Q: What does hybrid DFT (HSE06) give for Au1 Cs1 Hg1 Se2 (Cmme)?
A: The enthalpy of formation is -0.6 eV per atom.

Q: What does SevenNet-l3i5 (machine-learned potential) give for Ge2 Ni2 Zr1 (I4/mmm)?
A: The enthalpy of formation is -0.6 eV per atom.

Q: What does SCAN+rVV10 give for wolframite-type MnMoO4 (remark: not the ground state)?
A: The maximum atom-resolved spin moment is 4.384 μ_B.

Task: estimate the PET-OMat-S (machine-learned potential) result for Cu3 Ni3 Sn2 (P-6m2) (1/1 SL).
Answer: bulk modulus B 137 GPa